Calculated properties

Compound	Symmetry	System	Functional	Remark	Result
4-layer stack of InSe in AbbA BccB CaaC BccB stacking	-	sites lettered from the bottom, anions in capitals	rev-vdW-DF2	not checked against measurements	valence band maximum relative to the vacuum above -5.627 eV; conduction band minimum relative to the vacuum above -5.037 eV
gaseous ethoxytrimethylsilane (SiMe3(OEt))	-	O atom (bonded to C and Si), isolated molecule	r2SCAN+rVV10	-	bond length O-C 1.42 Å; bond length O-Si 1.65 Å
gaseous GaH3(SMe2)	-	name: (dimethyl sulfide)trihydridogallium	binary-encounter-Bethe (BEB) theory on Hartree-Fock orbitals with an ωB97M-V threshold	not checked against measurements	electron-impact ionization rate coefficient (Maxwellian electrons, kT = 2 eV) 3.7e-16 m³/s; electron-impact ionization rate coefficient (Maxwellian electrons, kT = 3 eV) 3e-15 m³/s; electron-impact ionization rate coefficient (Maxwellian electrons, kT = 5 eV) 1.9e-14 m³/s; electron-impact ionization rate coefficient (Maxwellian electrons, kT = 10 eV) 9.5e-14 m³/s
gas-phase reaction Al(N(CH3)2)Cl2 → Al(CH3NCH2)Cl2 + H	-	-	CCSD(T)//PBE0-D3(BJ)	not checked against measurements	reaction enthalpy at 298 K 387.0 kJ/mol
non-crystalline InGaZnO4 formed by cooling at 270 kelvin per picosecond	-	Zn atom (bonded to 3 O; 2.72 Å from the defect) at interstitial H (charge +1; as a hydroxyl; nearest metals Ga at 2.3 Å, Zn at 2.5 Å, Zn at 2.7 Å, In at 2.8 Å and In at 3.5 Å)	r²SCAN	such values missed their lab check; a learned potential made the glass; includes a lasting rearrangement of the glass	quadrupole coupling C_Q of ⁶⁷Zn 48.8 MHz; field-gradient asymmetry η 0.37
diamond cubic Si	Fd-3m, No. 227	lattice vacancy (V_Si), in its lowest form at each charge	HSE06	the spin is unsure	transition level above the valence band top at a hydrostatic volume change of -1.5% (0/-1) 0.811 eV; transition level above the valence band top at a hydrostatic volume change of +1.5% (0/-1) 0.792 eV; transition level above the valence band top at -2% biaxial strain in the (001) plane in the most favourable orientation (0/-1) 0.890 eV; transition level above the valence band top at +2% biaxial strain in the (001) plane in the most favourable orientation (0/-1) 0.668 eV; transition level above the valence band top at -1% strain under uniaxial stress along [110] in the most favourable orientation (0/-1) 0.690 eV; transition level above the valence band top at +1% strain under uniaxial stress along [110] in the most favourable orientation (0/-1) 0.770 eV
amorphous SiO2 with 4.1×10¹⁴ OH/cm²	-	reaction Mo(cht)(CO)3 → Mo(cht)(CO)2* + CO (Mo(cht)(CO)3 = tricarbonyl(cycloheptatriene)molybdenum) at a full inhibitor layer of acetic acid (bound by AcOH + OH* → C2H3O2* + H2O; 3.4 per nm²), less one molecule per cell,, 1.45 nm² cell, gas at 10 Pa	transition-state theory on optB88-vdW//r2SCAN+rVV10	not checked against measurements; from a constrained structure, not a true saddle; one patch of a glass that a learned potential made; the slab has a lower form; with estimated vibrations	log10 of the net rate per site in s⁻¹, ignoring competing reactions (150 °C) -16.3; log10 of the net rate per site in s⁻¹, ignoring competing reactions (250 °C) -13.4; log10 of the net rate per site in s⁻¹, ignoring competing reactions (350 °C) -11.4
amorphous In-Ga-Zn oxide (In:Ga:Zn = 2:3:1)	-	O atom (neighbours Zn at 1.87 Å (which has 3 O), In at 2.15 Å (5 O), In at 2.20 Å (6 O); 2.97 Å from the defect) at an O vacancy holding one H (charge 0; as H on metal; the missing O was bonded to 2 Ga and 1 Zn; nearest metals Zn at 2.1 Å, In at 2.1 Å, In at 2.5 Å, Ga at 3.2 Å and Ga at 3.6 Å)	LAK on r2SCAN geometries	a learned potential made the glass; this form is never the stable one in HSE06	net s spin on the atom (in its PAW sphere) 0.011 electrons; net p spin on the atom (in its PAW sphere) 0.099 electrons
C1-structure CoSi2(111) with Si termination and one Cl adatom per simulation cell	-	cut with its top layer 0.77 Å above the next (Co) layer, 147 Å² surface cell	r²SCAN	not checked against measurements	fraction of reflected electrons that keep their in-plane wavevector 0.80; fraction of electrons reflected into another band 0.50
monoclinic Al8Mo3	C2/m, No. 12	Mo self-interstitial (Mo_i), having pushed one Al off its site, cell with β = 101°	PBEsol + defect scattering theory	not checked against measurements; only the initial slope, as a whole at.% may add far less; may not be converged with the cell's size; less reliable, as a host atom has left its site	residual resistivity in the dilute limit (averaged over directions) 10900 μΩ cm per at.%
loss of one H atom from adsorbed C2H5 to the Al/Sc-terminated Al3Sc(111) surface, leaving CH3CH* and H*	-	-	harmonic transition-state theory on optB88-vdW//rev-vdW-DF2	the same calculation in rev-vdW-DF2 missed its lab check on barriers	log10 of the forward rate constant in s⁻¹ (200 °C) 4.5; log10 of the forward rate constant in s⁻¹ (300 °C) 6.0; log10 of the forward rate constant in s⁻¹ (400 °C) 7.0; log10 of the backward rate constant in s⁻¹ (300 °C, per site at unit coverages) 2.0
BuNH2 adsorbed on Co(0001), with a full layer of H in fcc hollows	-	coverage 1.19 per nm², intact	vdW-DF2	not checked against measurements	adsorption energy (negative if bound) -0.47 eV
gaseous NiH2	-	name: nickel dihydride	B2GP-PLYP-D3(BJ)//ωB97X-D3(BJ)	a ground state's spin is unsure	electronic energy of the singlet relative to the triplet -0.54 eV
gas-phase dissociative electron attachment e⁻ + Si(allyl)Me3 → SiMe3 + allyl⁻	-	-	PBE0-D3(BJ)//ωB97X-D3(BJ)	not checked against measurements	thermochemical threshold energy at 0 K 2.68 eV
gas-phase dissociative electron attachment e⁻ + Si(OMe)(OEt) → Si(OMe)⁻ + OEt	-	-	r2SCAN-D4//ωB97X-D3(BJ)	not checked against measurements; a structure keeps a stray imaginary mode	thermochemical threshold energy at 0 K 3.85 eV
sinoite (Si2N2O)	-	pair made of H in an interstitial position and B incorporated on the Si sublattice (H_i–B_Si), charge -1, spin 1/2, about C1 symmetry, nucleus: Si with 1 O at 1.64 Å and 3 N at 1.71 to 1.74 Å, 2.82 Å from the atom with the most spin	HSE06	this charge is never the stable one; the isotropic part lacks core polarization	isotropic ²⁹Si hyperfine coupling a -2.17 MHz; axial ²⁹Si hyperfine coupling b (A∥ = a + 2b) -0.49 MHz
an isolated pair of neutral Al and Nb atoms	-	lowest electronic state found, head-on collision, by centre-of-mass energy	scalar-relativistic r2SCAN	not checked against measurements	distance of closest approach (at 1000 eV) 0.510 Å; distance of closest approach (at 3000 eV) 0.3367 Å
Rh(111) under 1.5% of biaxial compression	-	-	PBEsol	-	work function 5.33 eV
Y(SiH3)Cl⁻ + Cl dissociation channel of electron attachment to an isolated Y(SiH3)Cl2 molecule	-	-	PBE0-D3(BJ)//ωB97X-D3(BJ)	not checked against measurements	thermochemical threshold energy at 0 K 3.95 eV
gaseous tetrakis(dimethylamino)silane (Si(NMe2)4)	-	C atom (bonded to 3 H and N; one of 8 alike), isolated molecule	PBEsol ΔSCF on r2SCAN+rVV10 geometries	-	core-level C 1s binding energy (from the vacuum level, calibrated to one measured line) 290.97 eV; core-level C 1s binding-energy shift (relative to C bonded to 4 H in gaseous CH4) 0.13 eV
gas-phase reaction Al(NEtMe)3 + H2S → Al(NEtMe)2(SH) + HNEtMe	-	-	transition-state theory on PBE0-D3(BJ)	not checked against measurements; the reactants first form a complex; the barrier from the reactants' complex may be much higher	log10 of the rate per molecule in s⁻¹ under 100 Pa of the co-reactant (200 °C) 4.6; log10 of the rate per molecule in s⁻¹ under 100 Pa of the co-reactant (300 °C) 4.1; log10 of the rate per molecule in s⁻¹ under 100 Pa of the co-reactant (400 °C) 3.8
gaseous GaMe3(CO)	-	name: carbonyltrimethylgallium	ωB97X-D3(BJ)	-	zero-point energy 3.103 eV
Mn:HfO2 in the antipolar Pbca phase, 3.12 cation% Mn, with compensating V_O on 1.56% of O sites	-	stress-free, one quasi-random Hf31MnO63 cell	r²SCAN	not checked against measurements	shortest edge of the pseudocubic cell 5.004 Å; middle edge of the pseudocubic cell 5.076 Å; longest edge of the pseudocubic cell 5.227 Å
clean Si0.5Ge0.5(001)-2×1	-	band of the symmetric Ge-H stretch of GeH3 bonded to Si (one mode per cell) at the reacting site after the step GeH4(g) → GeH3* + H* (at the two atoms of one dimer (bare Si and bare Si)), 2.5 nm² cell	r2SCAN+rVV10	the product may have lower forms	harmonic wavenumber 2111 cm-1; anharmonic wavenumber (Morse estimate) 2033 cm-1; harmonic wavenumber with D in place of H 1497 cm-1